Task: estimate the r2SCAN+rVV10 result for Y2Cu2O2(OH)SeS (space group No. 166).
Answer: shear modulus 34 GPa and E 90 GPa

Task: estimate the r²SCAN result for YAu3 (space group No. 59).
Answer: shear modulus 28 GPa and E 78 GPa

Q: What does r²SCAN give for Cu6ZnO8 (space group Fm-3m)?
A: The shear modulus is 35 GPa and the E is 99 GPa.

Q: What does r²SCAN give for SrIr2SiAs (space group No. 123)?
A: The shear modulus is 52 GPa and the E is 132 GPa.

Q: What does r²SCAN give for Ba3TiO5 (space group No. 130)?
A: The shear modulus is 36 GPa and the E is 89 GPa.

Q: What does r²SCAN give for YGeTe3 (space group R-3)?
A: The shear modulus is 11 GPa and the E is 27 GPa.

Q: What does r2SCAN+rVV10 give for CsBaSb (space group Pnma)?
A: The shear modulus is 8 GPa and the E is 21 GPa.

Q: What does GGA-PBEsol give for NaBa4B3N6 (space group Im-3m)?
A: The shear modulus is 32 GPa and the E is 83 GPa.

Q: What does r2SCAN+rVV10 give for InOF (space group No. 186)?
A: The shear modulus is 33 GPa and the E is 91 GPa.

Q: What does r²SCAN give for Ca5Au2Sb (space group I4/mcm)?
A: The shear modulus is 20 GPa and the E is 50 GPa.

Q: What does r2SCAN+rVV10 give for LiRh4In5 (space group No. 65)?
A: The shear modulus is 57 GPa and the E is 151 GPa.

Q: What does r²SCAN give for Ti2W2AlC3 (space group No. 194)?
A: The shear modulus is 152 GPa and the E is 379 GPa.